Ru substituting for Cu at the Σ5 (210)[001] symmetric tilt grain boundary in fcc Cu (one Ru atom per 0.14 nm² of boundary, pulled along its normal at 0 K with the lateral lattice held, 30-site bicrystal 3.6 Å across at its narrowest with boundaries 12 Å apart, strain counted from the clean bicrystal's length, tension positive) was studied in r2SCAN meta-GGA, where its normal stress at 0% strain equals -1.6 GPa, its normal stress at 3% strain equals 4.5 GPa, its normal stress at 6% strain equals 9.4 GPa, its normal stress at 9% strain equals 13.2 GPa, its normal stress at 12% strain equals 16.0 GPa and its normal stress at 15% strain equals 18.2 GPa.